Calculated properties

Sc2Rh4Ga3 (C2/m) | r2SCAN | electrons per atom (filled shells, Sc 3d): 1.8 | band centre from the Fermi level (filled shells, Sc 3d): -2.73 eV | electrons per atom (filled shells, Rh 4d): 8.4 | band centre from the Fermi level (filled shells, Rh 4d): -2.68 eV | electrons per atom (filled shells, Ga 4s): 1.1 | band centre from the Fermi level (filled shells, Ga 4s): -7.11 eV
Ag3TaF8 (C2/c) | r2SCAN | electrons per atom (filled shells, Ag 4d): 9.9 | band centre from the valence band top (filled shells, Ag 4d): -0.73 eV | electrons per atom (filled shells, Ta 5d): 2.0 | band centre from the valence band top (filled shells, Ta 5d): -5.91 eV | electrons per atom (filled shells, F 2p): 5.6 | band centre from the valence band top (filled shells, F 2p): -4.15 eV